DFT results

We ran detailed balance with unit sticking on r2SCAN+rVV10//rev-vdW-DF2 on SiH3CH3 adsorbed on Mo(110) (remark: the same calculation in rev-vdW-DF2 missed its lab check on binding energies; some starts fell apart, so it may be short-lived) and found that its log10 of the rate constant for desorption in s⁻¹ at 200 °C is -8.0, its log10 of the rate constant for desorption in s⁻¹ at 300 °C is -3.7 and its log10 of the rate constant for desorption in s⁻¹ at 400 °C is -0.8.